DFT results

* perovskite-type Sc3InB, spin-orbit: if heavy: r2SCAN r2SCAN logarithmically averaged phonon energy ħω_log, with the spin-orbit coupling correction if any 21.7 meV, r2SCAN London penetration depth λ_L in the clean limit, including any SOC correction 89 nm, r2SCAN superconducting coherence length in the clean limit, including any spin-orbit correction 61 nm, superconducting gap variation across the Fermi surface (r2SCAN, SOC-corrected where applicable) 48 %, λ⟨ω²⟩ (r2SCAN, with any SOC correction) 603 meV²